{"compound": "one Br atom on free-standing graphene with a four-atom hole (one C and its three neighbours) whose 6 rim atoms each carry one H", "method": "RPBE-D3(0) on r2SCAN+rVV10 geometries", "remark": "r2SCAN+rVV10 missed the one such barrier measured; the atom probably desorbs more easily than it passes; partly strain, at r2SCAN+rVV10's lattice constant", "penetration barrier through the sheet from the landing site [eV]": 2.12}